Calculated properties

Calculations on monoclinic Sc2O3 with r²SCAN yield a 44 component of the elastic stiffness tensor in Voigt notation of 47.0 GPa, a 55 component of the elastic stiffness tensor in Voigt notation of 89.1 GPa, a 66 component of the elastic stiffness tensor in Voigt notation of 127 GPa, a 15 component of the elastic stiffness tensor in Voigt notation of 2.5 GPa, a 25 component of the elastic stiffness tensor in Voigt notation of 16.0 GPa and a 35 component of the elastic stiffness tensor in Voigt notation of -8.1 GPa.
With r²SCAN, we obtain for AuCrSe4 (#10) a 11 component of the elastic stiffness tensor in Voigt notation of 73.8 GPa, a 12 component of the elastic stiffness tensor in Voigt notation of 25.5 GPa, a 13 component of the elastic stiffness tensor in Voigt notation of 16.3 GPa, a 22 component of the elastic stiffness tensor in Voigt notation of 133 GPa, a 23 component of the elastic stiffness tensor in Voigt notation of 29.4 GPa and a 33 component of the elastic stiffness tensor in Voigt notation of 67.1 GPa.
With r²SCAN, we obtain for Zr4Co3Ir (#47) a 11 component of the elastic stiffness tensor in Voigt notation of 225 GPa, a 12 component of the elastic stiffness tensor in Voigt notation of 119 GPa, a 13 component of the elastic stiffness tensor in Voigt notation of 114 GPa, a 22 component of the elastic stiffness tensor in Voigt notation of 237 GPa, a 23 component of the elastic stiffness tensor in Voigt notation of 101 GPa and a 33 component of the elastic stiffness tensor in Voigt notation of 232 GPa.
Calculations on Zr2V3W (R-3m) with r²SCAN yield a 11 component of the elastic stiffness tensor in Voigt notation of 182 GPa, a 12 component of the elastic stiffness tensor in Voigt notation of 111 GPa, a 13 component of the elastic stiffness tensor in Voigt notation of 115 GPa, a 33 component of the elastic stiffness tensor in Voigt notation of 192 GPa, a 44 component of the elastic stiffness tensor in Voigt notation of 27.8 GPa and a 14 component of the elastic stiffness tensor in Voigt notation of 3.9 GPa.
With r2SCAN+rVV10, we obtain for SrCaLa2Se4 (#10) a 46 component of the elastic stiffness tensor in Voigt notation of 21.5 GPa.
Calculations on C20H30Cl2O2P2Pt (#2) with r2SCAN+rVV10 yield a 24 component of the elastic stiffness tensor in Voigt notation of 2.9 GPa, a 25 component of the elastic stiffness tensor in Voigt notation of 1.6 GPa, a 26 component of the elastic stiffness tensor in Voigt notation of -2.0 GPa, a 34 component of the elastic stiffness tensor in Voigt notation of -0.5 GPa, a 35 component of the elastic stiffness tensor in Voigt notation of 1.0 GPa and a 36 component of the elastic stiffness tensor in Voigt notation of -0.6 GPa.
With r²SCAN, we obtain for Cu2MgSnSe4 (#31) a 44 component of the elastic stiffness tensor in Voigt notation of 19.1 GPa, a 55 component of the elastic stiffness tensor in Voigt notation of 17.2 GPa and a 66 component of the elastic stiffness tensor in Voigt notation of 19.8 GPa.
Calculations on La2NiAu3 (#25) with r²SCAN (remark: elastically unstable) yield a 44 component of the elastic stiffness tensor in Voigt notation of -7.4 GPa, a 55 component of the elastic stiffness tensor in Voigt notation of 17.2 GPa and a 66 component of the elastic stiffness tensor in Voigt notation of 18.8 GPa.
Calculations on BaRh2P2 (I4/mmm) with r²SCAN yield a 11 component of the elastic stiffness tensor in Voigt notation of 182 GPa, a 12 component of the elastic stiffness tensor in Voigt notation of 70.3 GPa, a 13 component of the elastic stiffness tensor in Voigt notation of 59.3 GPa, a 33 component of the elastic stiffness tensor in Voigt notation of 125 GPa, a 44 component of the elastic stiffness tensor in Voigt notation of 36.1 GPa and a 66 component of the elastic stiffness tensor in Voigt notation of 92.1 GPa.
With r²SCAN, we obtain for Li6Sr3Ta2O11 (Pmma) a 11 component of the elastic stiffness tensor in Voigt notation of 195 GPa, a 12 component of the elastic stiffness tensor in Voigt notation of 52.9 GPa, a 13 component of the elastic stiffness tensor in Voigt notation of 58.9 GPa, a 22 component of the elastic stiffness tensor in Voigt notation of 196 GPa, a 23 component of the elastic stiffness tensor in Voigt notation of 61.3 GPa and a 33 component of the elastic stiffness tensor in Voigt notation of 183 GPa.
With r2SCAN+rVV10, we obtain for VSe4 (#15) a 44 component of the elastic stiffness tensor in Voigt notation of 5.6 GPa, a 55 component of the elastic stiffness tensor in Voigt notation of 21.6 GPa, a 66 component of the elastic stiffness tensor in Voigt notation of 7.4 GPa, a 15 component of the elastic stiffness tensor in Voigt notation of 25.4 GPa, a 25 component of the elastic stiffness tensor in Voigt notation of 0.1 GPa and a 35 component of the elastic stiffness tensor in Voigt notation of 5.6 GPa.
With r2SCAN+rVV10, we obtain for C7H8N2O3S (P-1) a 44 component of the elastic stiffness tensor in Voigt notation of 9.6 GPa, a 55 component of the elastic stiffness tensor in Voigt notation of 7.1 GPa, a 66 component of the elastic stiffness tensor in Voigt notation of 9.4 GPa, a 14 component of the elastic stiffness tensor in Voigt notation of 2.8 GPa, a 15 component of the elastic stiffness tensor in Voigt notation of 2.3 GPa and a 16 component of the elastic stiffness tensor in Voigt notation of -1.2 GPa.
With r2SCAN+rVV10, we obtain for SbF5 (#15) a 11 component of the elastic stiffness tensor in Voigt notation of 28.7 GPa, a 12 component of the elastic stiffness tensor in Voigt notation of 10.4 GPa, a 13 component of the elastic stiffness tensor in Voigt notation of 20.8 GPa, a 22 component of the elastic stiffness tensor in Voigt notation of 34.2 GPa, a 23 component of the elastic stiffness tensor in Voigt notation of 0.1 GPa and a 33 component of the elastic stiffness tensor in Voigt notation of 88.2 GPa.
With r²SCAN, we obtain for kasolite (PbUSiO6·H2O) a 44 component of the elastic stiffness tensor in Voigt notation of 40.6 GPa, a 55 component of the elastic stiffness tensor in Voigt notation of 22.9 GPa, a 66 component of the elastic stiffness tensor in Voigt notation of 26.2 GPa, a 15 component of the elastic stiffness tensor in Voigt notation of -2.7 GPa, a 25 component of the elastic stiffness tensor in Voigt notation of 0.4 GPa and a 35 component of the elastic stiffness tensor in Voigt notation of -8.9 GPa.
Calculations on SrAg6As2 (#123) with r²SCAN yield a 11 component of the elastic stiffness tensor in Voigt notation of 107 GPa, a 12 component of the elastic stiffness tensor in Voigt notation of 41.4 GPa, a 13 component of the elastic stiffness tensor in Voigt notation of 66.0 GPa, a 33 component of the elastic stiffness tensor in Voigt notation of 104 GPa, a 44 component of the elastic stiffness tensor in Voigt notation of 23.0 GPa and a 66 component of the elastic stiffness tensor in Voigt notation of 24.4 GPa.
With r²SCAN, we obtain for SrRu(PO4)2 (#12) a 11 component of the elastic stiffness tensor in Voigt notation of 115 GPa, a 12 component of the elastic stiffness tensor in Voigt notation of 53.1 GPa, a 13 component of the elastic stiffness tensor in Voigt notation of 32.8 GPa, a 22 component of the elastic stiffness tensor in Voigt notation of 223 GPa, a 23 component of the elastic stiffness tensor in Voigt notation of 81.9 GPa and a 33 component of the elastic stiffness tensor in Voigt notation of 121 GPa.